{"formula": "Cu3Rh2Ir6PS16", "sg": "I-42m", "case": "(100) surface", "xc": "r²SCAN", "WF [eV]": 5.20}
{"formula": "rhombohedral ScNi4P2(01-18) surface", "sg": "R-3m", "case": "spin polarization neglected", "xc": "r²SCAN", "WF [eV]": 3.98}
{"formula": "hexagonal BaIn2Ge6As2(0001) surface", "sg": "P63/mmc", "xc": "r²SCAN", "WF [eV]": 1.54}
{"formula": "hexagonal AlTiMo3N6(11-20) surface", "sg": "P6322", "xc": "GGA-PBEsol", "WF [eV]": 4.12}
{"formula": "tetragonal CaGeBi2(1 1 0) surface", "sg": "I-42d", "xc": "r²SCAN+rVV10", "WF [eV]": 4.32}
{"formula": "orthorhombic Hf2Si(1 0 1) surface", "sg": "Pnma", "xc": "r²SCAN", "WF [eV]": 4.11}
{"formula": "τ-MnAl(1 0 1) surface", "xc": "r²SCAN", "WF [eV]": 4.66}
{"formula": "orthorhombic PdHg2Sn(1 1 0) surface", "sg": "Cmce", "xc": "r²SCAN+rVV10", "WF [eV]": 4.20}
{"formula": "tetragonal ZrReSi(0 0 1) surface", "sg": "P4/nmm", "xc": "r²SCAN", "WF [eV]": 3.21}
{"formula": "Zr4CoPd4Pb4", "sg": "P-42m", "case": "(100) surface", "xc": "r²SCAN", "WF [eV]": 3.94}
{"formula": "ThFe2Ge2", "sg": "I4/mmm", "case": "(103) surface", "xc": "r²SCAN", "WF [eV]": 3.90}
{"formula": "NbFeBe4", "sg": "F-43m", "case": "(110) surface", "xc": "r²SCAN", "WF [eV]": 4.48}